First-principles data

Li2Y14IrO14I7Br12 (space group P-1) was studied in DFT-r2SCAN, where its V/N equals 24.2 Å^3/atom.
The (201) surface of FeSi (space group C2/m) was studied in DFT-r2SCAN, where its surface energy per unit area equals 1.91 J m⁻².
The (01-12) surface of YBiO3 (space group R3c) was studied in DFT-r2SCAN, where its surface energy per unit area equals 0.77 J m⁻².
Within DFT-r2SCAN, the (112) surface of Cu4Te2SCl (space group I-42m) (slab: large) is found to have an E_ad of H using r²SCAN of -0.56 eV, a DFT-r2SCAN OOH adsorption energy of 4.17 eV and an E_ads(H) − E_ads(OOH) (r²SCAN) of -4.73 eV.
Within DFT-r2SCAN, the (110) surface of NaCaOF (space group P4/mmm) is found to have a surface energy per unit area of 0.64 J m⁻².
Within r²SCAN+rVV10, Zn3AsTe2 (space group Imm2) is found to have a density ρ of 5.66 g/cm^3, an energy relative to competing phases of 100 meV per atom, a cohesive energy (E_coh) of 2.51 eV atom⁻¹ and a N(E_F) of 0.41 per eV per atom.
The (10-10) surface of V4AlC3 MAX phase (space group P63/mmc) was studied in the study of adsorption in HSE06 (starting from r²SCAN's structures), where its DFT-HSE06 adsorption energy of atomic oxygen equals -1.74 eV.
Within DFT-r2SCAN, the (110) surface of MgIn2Ti(BO3)4 (space group P-1) is found to have a surface energy per unit area of 1.00 J m⁻².
KGaZrSe4 (space group C2/m) was studied in DFT-HSE06, where its net magnetic moment μ equals 0.00 μB/atom.
CsK3Sn2Cl8 (space group P1) was studied in r²SCAN+rVV10, where its V/N equals 30.1 Å^3/atom.
Within r²SCAN0, PoO2 (space group Fm-3m) is found to have a calculated band gap of 3.54 eV.
Within DFT-r2SCAN, the (101) surface of NaPdSn (space group Pnma) is found to have a r2SCAN molecular adsorption energy of CO2 of -1.01 eV.